First-principles data

formula	theory	result
insertion of AlF into the H3C–SiH3 bond	CCSD(T) (Psi4, basis: cc-pV(T+d)Z)	insertion barrier ΔE‡ 192.68 kJ/mol
C jump along the O-Si⁴⁺-O unit at site 8, with Si-O-Si angles of 129° and 153°, in model A of the Si(110)/SiO2 interface strained by +4.0%	HSE	total-energy change for the migration step -1.69 eV; migration barrier height ΔEm 2.29 eV
Σ17(410) boundary in copper missing its loosely packed atom	LDA (SIESTA, on a learned potential's structure, single-ζ)	specific resistance 0.264 fΩ m²
O2 on Pd_ML/Pt(111) (θO = 3/8 ML, O away from the pair)	the mean of r2SCAN and BEEF-vdW	O2 dissociation energy barrier ΔE‡ 0.53 eV; ΔE for dissociative adsorption of O2 -0.48 eV; Φ before O2 adsorption 6.18 eV